Computed values

## MgZn7Se8 (F-43m), Ge on Se's site, an ordered alloy, on the 16e site with 4 Zn neighbours at a mean 2.47 Å
HSE06 results
Ge–Zn nearest-neighbour bond length for charge 0: 2.39 Å
germanium displacement from the lattice site in the 0 charge state: 0.12 Å
Ge–Zn nearest-neighbour bond length for charge -1: 2.37 Å
germanium displacement from the lattice site in the -1 charge state: 0.09 Å
Ge–Zn nearest-neighbour bond length for charge -2: 2.34 Å
germanium displacement from the lattice site in the -2 charge state: 0.03 Å